compound & space group & system & theory & remark & result \\
\hline
m-phase HfO2(001) contacted on both sides by TaN(001) & - & O atom (bonded to 2 Hf at 1.91 to 1.94 Å with an angle of 134°; 3.2 Å into the monoclinic HfO2(001) from the electrode's outer plane) in a stack & r²SCAN & one small model of the interface; the stack has a lower, rebuilt form & ground-state Bader charge of O -1.27 e; electron gain on the core-hole atom in bands within about 1 eV of the Fermi level 0.00 \\
amorphous InZnO_x (In/Zn = 5/1) & - & In atom (bonded to 6 O; 3.72 Å from the defect) at interstitial H (charge -1; as H on metal; nearest metals In at 1.9 Å, In at 1.9 Å, Zn at 2.8 Å, Zn at 2.9 Å and In at 3.1 Å) & LAK on r2SCAN geometries & such values missed their lab check, which had only other elements; a learned potential made the glass; usually not the lowest form at this charge; includes a lasting rearrangement of the glass & C_Q(¹¹⁵In) 193 MHz \\
dissociative ionization of gas-phase MoHF3 by electron impact to give MoF3⁺ + H + 2e⁻ & - & - & ωB97M-V//ωB97X-D3(BJ) & not checked against measurements & 0 K thermochemical threshold energy 11.97 eV \\
Ga2O3 in the amorphous state & - & Ga atom (bonded to 4 O; 2.85 Å from the defect) at an O vacancy holding two H (charge +2; as one H on metal and a hydroxyl; the missing O was bonded to 4 Ga; nearest metals Ga at 1.8 Å, Ga at 2.1 Å, Ga at 2.2 Å, Ga at 2.4 Å and Ga at 3.3 Å) & r²SCAN & not checked against measurements; a learned potential made the glass; without the cell's charged background, about 0.2 eV higher per unit of positive charge; with the core hole its sign may differ & initial-state contribution to the Ga 1s binding energy shift from the average over Ga atoms in the defect-free film 0.25 eV; change in the atom's initial-state Ga 1s binding energy on introducing the defect 0.36 eV \\
fragmentation of gaseous Co(O2CH) into Co⁻ and O2CH upon electron attachment & - & - & PBE0-D3(BJ)//ωB97X-D3(BJ) & not checked against measurements & 0 K thermochemical threshold energy 2.87 eV \\
bare (110) face of molybdenum & - & reaction pyrrole → C4H4N* + H* (by C-H scission), lateral cell area: 1.12 nm² & RPBE//r2SCAN+rVV10 & not checked against measurements & E(adsorbed products) − E(separated reactants) -1.00 eV \\
C & Fd-3m & O on C's site, charge +1, 1 unpaired electron, no free-carrier scattering, 1e20 defects/cm³ & HSE06 (partly with r2SCAN force constants) + T-matrix and Boltzmann transport & the same calculation in r2SCAN missed its lab check on dopants that give free carriers; leaves out scattering by the defect's spin or reorientation; from a small supercell, whose images affect the defect strongly & average inverse phonon lifetime due to defects at 4 THz 0.17 ns⁻¹; average inverse phonon lifetime due to defects at 6 THz 0.99 ns⁻¹; average inverse phonon lifetime due to defects at 8 THz 3.9 ns⁻¹; average inverse phonon lifetime due to defects at 12 THz 39 ns⁻¹; average inverse phonon lifetime due to defects at 16 THz 140 ns⁻¹; average inverse phonon lifetime due to defects at 24 THz 120 ns⁻¹ \\
H interstitial near the Si(001) interface with Si4O5N2 & - & 1.9 Å from interface 2 in a-Si4O5N2, bonded to 1 N for q = +1 and to 1 Si for q = -1 & HISS & one site in one model; a metastable level in HSE06; its depth differs with its charge; the same calculation in HSE06 missed its lab check & (0/-1) charge transition level above the Si VBM 1.12 eV \\
Ta(110) (clean surface) & - & ordered monolayer of the thiol C6H6S (R-SH → RS* + ½ H2, R = phenyl), packing density 4.35 molecules/nm², 2 per supercell & rev-vdW-DF2 & this kind of calculation missed its lab check & molecular layer thickness, taken as the vertical distance from the uncoated surface's top atom to the layer's top atom, H not counted 6.2 angstrom \\
monoclinic (P21/c) ZrO2 with Ge on 6.25% of the cation sites & - & clamped to the polar phase's (111) plane at 0% biaxial strain, in its own lowest orientation, one quasi-random Zr30Ge2O64 cell & r2SCAN+rVV10 & the monoclinic phase is strongly distorted & effective CN of Ge 5.2; d_mean(Ge), bond length 1.905 angstrom; effective CN of Zr 6.1; d_mean(Zr), bond length 2.125 angstrom; effective CN of O 3.0; d_mean(O), bond length 2.107 angstrom \\
bare W(110) vs. a-HfO2 (6.7 OH/nm²) & - & initial uptake of tetrakis(dimethylamido)hafnium after the inhibitor N,N-dimethylaniline (100 Pa; a full layer wherever it stays), precursor pressure at the surface 10 Pa & transition-state theory on optB88-vdW//r2SCAN+rVV10 (no better than guessing on published processes) & r2SCAN+rVV10 missed its lab check on sticking probabilities; first steps on ideal surfaces, not a film's selectivity; one patch of a glass that a learned potential made; this approach missed its lab check on selectivity; uptake on W(110) is rough & log10 of the ratio of the uptake rate on W(110) to that on HfO2 at 150 °C -14.9; log10 of the ratio of the uptake rate on W(110) to that on HfO2 at 250 °C -14.1; log10 of the ratio of the uptake rate on W(110) to that on HfO2 at 350 °C -13.5 \\
tetragonal SrTiO3 & I4/mcm & Al substituting for Ti (Al_Ti), charge +1, spin 1, about C1 symmetry, nucleus: Al with 6 O at 1.87 to 1.94 Å, part of the defect, 1.94 Å from the atom with the most spin & DD-PBE0 on HSE06 geometries & some of the distortion may be the host's own; the isotropic part lacks core polarization & isotropic ²⁷Al HFCC -17.0 MHz; axial part b of the aluminum-27 hyperfine interaction (A∥ = A_iso + 2b) -0.21 MHz \\
heavily tellurium-doped 3C-SiC (F-43m, doping concentration 3.0×10²¹ cm⁻³, 6.25% C-site substitution) & - & host at its undoped r2SCAN lattice constants, with an ordered array of neutral impurities & r²SCAN & the same calculation in HSE06 missed its lab check & relative shift in the optical (conductivity) effective mass caused by the spin–orbit interaction (undoped host, rigid-band model, matched electron concentration) 0.0 % \\
Si & - & substitutional Sn next to substitutional S (Sn_Si–S_Si), spin-polarized, total moment 0 μB at charge state +2 and 1 μB at charge state +1 & r²SCAN & other motions may carry the capture; such barriers missed their lab check, and real ones can be far lower & Marcus activation energy for electron capture by the defect in charge state +2 1.62 eV \\
isolated neutral Br–Pd atom pair & - & lowest-energy state found, separate α and β spatial orbitals & scalar-relativistic Hartree-Fock & unlike r2SCAN's & N↑ − N↓ at 0.35 Å separation 3 \\
gas-phase reaction WOF4(CO) → WOF4 + CO & - & - & ωB97M-V//PBE0-D3(BJ) & this method missed its lab check & DH_298 (bond dissociation enthalpy) 30.4 kJ/mol; ΔG (298 K, 1 bar) -10 kJ/mol; ΔG (500 K, 1 bar) -38 kJ/mol; ΔG (700 K, 1 bar) -66 kJ/mol \\
4H-SiC & P63mc & Mg substituting for C (Mg_C), 4H phase, quasicubic C site, +2 charge state, spin moment 2 μB, Mg displaced from the lattice site, without scattering by free carriers, direction-averaged & r2SCAN + T-matrix and Boltzmann transport & this method missed its lab check on dopants that give free carriers; the defect's scattering is probably a little low; leaves out scattering by the defect's spin or reorientation; may not be converged in the phonon mesh & lattice thermal conductivity κL (300 K, 1e17 defects/cm³) 426 W m⁻¹ K⁻¹; κL at 300 K with 1 × 10¹⁸ defects/cm³ 408 W m⁻¹ K⁻¹; κph (T = 300 K, n_def = 1 × 10¹⁹ cm⁻³) 320 W m⁻¹ K⁻¹; phononic thermal conductivity at 300 K with 1 × 10²⁰ defects per cubic centimeter 157 W m⁻¹ K⁻¹ \\
CH2CH2I(ads) on W(110) & - & - & rev-vdW-DF2 & some starts fell apart, so it may be short-lived & net Bader charge of the adsorbate -0.56 e; work function change upon adsorption at one adsorbate per 1.14 nm² -0.85 eV; highest harmonic wavenumber of the adsorbate 3055 cm⁻¹ \\
initially bare α-MoO3(010), after replacing 3.1 O per nm² by 2 F each & - & reaction O(surface) + F2(g) → 2 F(surface) + 1/2 O2(g), 1.29 nm² cell & rev-vdW-DF2//r2SCAN+rVV10 & not checked against measurements; a rebuilt layer, which a real surface needn't reach; the slab may be too thin & coverage-averaged reaction energy, 0 → this coverage -3.30 eV \\
a free-standing (112) film of 7 cation layers cut from tetragonal (P42/nmc) HfO2 & - & indexed on a 3.6 × 3.6 × 5.2 Å cell, bare & r2SCAN+rVV10 & not checked against measurements; the film left that phase as it relaxed, and what it became depends on the search & surface excess stress per side of the slab, parallel to the 5.04 Å cell axis (negative if compressive) -3.58 N/m; excess stress per surface transverse to the 5.04 Å cell edge (positive values tensile) 2.91 N/m; magnitude of the excess shear stress per face along the 5.04 Å cell edge 0.04 N/m \\
CdMe2 adsorbed on hydroxylated α-Al2O3(0001), with 15.3 bridging OH per nm² & - & non-dissociative adsorption, θ = 0.73 nm⁻² & r2SCAN+rVV10 & - & shortest Cd-O bond length between adsorbate and surface 2.60 angstrom; largest Cd-C bond length change, adsorbed minus free molecule 0.054 angstrom \\
the reaction Al(C2H5)(CH3)* → Al(C2H5)* + CH3* on Al-terminated Al3Ta(110) & - & - & RPBE//rev-vdW-DF2 & this method puts whole depositions too far uphill & ΔE_rxn (species adsorbed separately) 0.16 eV \\
a-In–Ga–Zn–O with cation ratio In:Ga:Zn = 1:1:2 & - & O atom (neighbours Ga at 1.91 Å (which has 4 O), Zn at 2.01 Å (4 O), Zn at 2.06 Å (3 O), In at 2.19 Å (4 O); 2.62 Å from the defect) at an O vacancy holding one H (charge +1; as H on metal; the missing O was bonded to 2 In and 2 Zn; nearest metals Zn at 1.8 Å, In at 2.1 Å, In at 2.3 Å, Zn at 2.5 Å and In at 3.1 Å) & LAK ΔSCF on r2SCAN geometries & not checked against measurements; a learned potential made the glass; without the cell's charged background, about 0.2 eV higher per unit of positive charge & EB(O 1s) − ⟨EB(O 1s, defect-free film)⟩ 0.76 eV \\
bismuth segregated at the Cu(111)∥Ru(0001) coincidence interface & - & A = 0.72 nm² per solute, coincidence lattice of 13:12 surface meshes, azimuthal rotation 16.1°, Ru strained by -2.7% and -2.7% & GGA-PBEsol & the same calculation in r2SCAN missed its lab check; an idealized interface, with no sites tried inside the Ru; the conductor would break within itself first & solute-induced change in the work of separation per solute atom in the Rice-Wang model, solute on the Ru side after fracture (negative = embrittling) -2.77 eV \\